DFT results

tetragonal Ni$_2$RuZn [P4/mmm] by r²SCAN -> C11 353 GPa, C12 96.2 GPa, C13 176 GPa, C33 256 GPa, C44 137 GPa, C66 83.1 GPa
orthorhombic Ba$_2$Ag$_2$In [Immm] by r²SCAN -> C44 14.5 GPa, C55 14.9 GPa, C66 18.9 GPa
monoclinic PbS [P2$_1$/m] by r2SCAN+rVV10 -> C11 64.8 GPa, C12 6.9 GPa, C13 5.8 GPa, C22 59.1 GPa, C23 24.6 GPa, C33 44.6 GPa
trigonal ordered Mg$_{0.5}$Zn$_{0.5}$Se [P3m1] by r²SCAN (remark: elastically unstable) -> C11 59.5 GPa, C12 67.5 GPa, C13 26.5 GPa, C33 106 GPa, C44 -7.0 GPa, C14 -29.0 GPa
tetragonal CaBe$_2$Ge$_2$ [P4/nmm] by r²SCAN -> C11 142 GPa, C12 66.1 GPa, C13 30.0 GPa, C33 181 GPa, C44 65.4 GPa, C66 53.6 GPa
orthorhombic EuHgGeSe$_4$ [Ama2] by r2SCAN+rVV10 -> C44 25.3 GPa, C55 20.0 GPa, C66 12.7 GPa
hexagonal Ba$_2$CrNbO$_6$ [P6$_3$/mmc] by r2SCAN+U -> C11 272 GPa, C12 84.8 GPa, C13 85.6 GPa, C33 287 GPa, C44 86.1 GPa
monoclinic Ba$_2$Zn$_2$P$_3$ [C2/m] by r2SCAN+rVV10 -> C44 43.5 GPa, C55 35.9 GPa, C66 31.9 GPa, C15 -3.5 GPa, C25 2.1 GPa, C35 5.0 GPa
monoclinic Sr$_6$Ni$_2$RuO$_{12}$ [C2/m] by r2SCAN+U -> C46 -0.1 GPa
Cd3In2Cl8 [C2/m] by r2SCAN+rVV10 -> C11 26.6 GPa, C12 13.5 GPa, C13 18.8 GPa, C22 33.4 GPa, C23 19.6 GPa, C33 37.9 GPa
BaFeSi [Cmcm] by r2SCAN+rVV10 (remark: elastically unstable) -> C11 103 GPa, C12 6.3 GPa, C13 -4.9 GPa, C22 20.0 GPa, C23 9.0 GPa, C33 75.5 GPa
WMoCo6 [P-6m2] by r²SCAN -> C11 437 GPa, C12 184 GPa, C13 122 GPa, C33 457 GPa, C44 110 GPa
rhombohedral Zn$_3$In$_2$Te$_6$ [R3] by r2SCAN+rVV10 -> C15 -0.5 GPa
Zr2O(AsO4)2 [C2/m] by r²SCAN -> C11 118 GPa, C12 65.3 GPa, C13 20.5 GPa, C22 318 GPa, C23 49.9 GPa, C33 126 GPa
monoclinic TlV$_5$S$_8$ [Cm] by r²SCAN -> C44 44.6 GPa, C55 35.1 GPa, C66 43.5 GPa, C15 1.3 GPa, C25 7.0 GPa, C35 13.0 GPa
tetragonal La$_6$NiAg [I4/mmm] by r²SCAN -> C11 53.9 GPa, C12 30.3 GPa, C13 26.3 GPa, C33 48.5 GPa, C44 16.8 GPa, C66 23.5 GPa
triclinic C$_{12}$H$_{19}$Ga [P-1] by r2SCAN+rVV10 -> C44 6.2 GPa, C55 6.3 GPa, C66 6.6 GPa, C14 -1.0 GPa, C15 -0.3 GPa, C16 -1.2 GPa
Ca8In2Sn [C2/m] by r²SCAN -> C46 -0.3 GPa
monoclinic Sr$_2$YZrO$_6$ [P2$_1$/c] by r²SCAN -> C44 61.1 GPa, C55 52.0 GPa, C66 63.7 GPa, C15 -0.8 GPa, C25 7.3 GPa, C35 -6.9 GPa
tetragonal ScFeCoB$_2$ [I-4m2] by r²SCAN -> C11 309 GPa, C12 224 GPa, C13 117 GPa, C33 371 GPa, C44 151 GPa, C66 174 GPa
orthorhombic Zr$_4$IrZn$_3$ [Pmmm] by r²SCAN -> C44 22.8 GPa, C55 67.3 GPa, C66 70.6 GPa
Sc3MgIr4 [R-3m] by r²SCAN -> C11 287 GPa, C12 120 GPa, C13 114 GPa, C33 293 GPa, C44 76.9 GPa, C14 -8.4 GPa
cubic ZrFe$_4$Rh [F-43m] by r²SCAN -> C11 264 GPa, C12 128 GPa, C44 89.2 GPa
triclinic C$_{22}$H$_{24}$N$_6$O$_{12}$Zn$_2$ [P-1] by r2SCAN+rVV10 -> C45 -8.2 GPa, C46 2.7 GPa, C56 -2.5 GPa